Calculated properties

LC-ωPBE run on Ge₂TeSSe₂ in P2₁, no. 4 finished: calculated energy gap = 6.14 eV
HSE06 run on Ag7Al in I4/mmm, (100) surface, 8.1 Å film finished: calculated energy gap = 0.00 eV
HSE06 run on Zr₄NbZn₅ (110) surface in P4/mmm, no. 123, 9.5 Å film finished: calculated energy gap = 0.00 eV
PBEsol run on ordered ScTe₀.₁₂₅Se₀.₈₇₅ in C2/m, no. 12 finished: calculated energy gap = 0.00 eV